First-principles data

interstitially O-doped (2 -3 5)/(-1 0 -1) asymmetric GB (104°) in the MnP-type phase of NiSi, site ranked 2 of 156 from the most stable by a learned potential, 0.79 solute atoms per nm² / r²SCAN (remark: not checked against measurements; may depend on the cell's size) / segregation energy from its most stable site in bulk NiSi (negative if bound) -2.70 eV